Simulation summary

Q: What does LDA give for Pt on the Re site (PtRe) in ReSTe (No. 119) (1-in-8 replacement) (remark: doubtful: it includes the strain energy of another functional's geometry)?
A: The substitution energy is 1.30 eV.

Q: What does vdW-DF3-opt1 give for the (110) facet of HfPd5In4 (No. 123) (9.4 Å slab)?
A: The work function is 4.57 eV.

Task: estimate the SG4 result for the (10-10) surface of Pt3SeTe5 (P31m) (18.1 Å film) (remark: doubtful: it includes the strain energy of another functional's geometry).
Answer: surface energy 0.88 J/m²

Task: estimate the AM05 result for a neutral As interstitial (As_{i}) in AuAsTe (No. 62) (24-atom cell, μ_i = μ_i(pure element)) (remark: doubtful: it includes the strain energy of another functional's geometry).
Answer: formation energy 0.95 eV

Q: What does r²SCAN give for CrMnAl2 (No. 99)?
A: The density of states within about 0.2 eV of the Fermi level is 0.363 states/eV per atom and the mean Fermi velocity is 3.009 10⁵ m/s.

Task: estimate the PBEsol result for Ni7Cu3 (C2/m).
Answer: bulk modulus 212 GPa

Q: What does r²SCAN give for SrMg5Zn2 (Immm)?
A: The density of states within about 0.4 eV of the Fermi level is 0.440 states/eV per atom.

Task: estimate the r²SCAN result for a neutral Ga vacancy (VGa) (next to 4 P) in In4Ga2P5As (No. 6) (24-atom cell, μ_i = μ_i(pure element)).
Answer: formation energy 4.66 eV